Simulation summary

2H-WS2, Cl atom occupying a S lattice site complexed with H at an interstitial site, 2H polytype, lattice fixed to experiment, defect charge 0, point group Cs / r2SCAN / bond length H-W (at the defect): 1.617 Å / net spin moment: 0 μB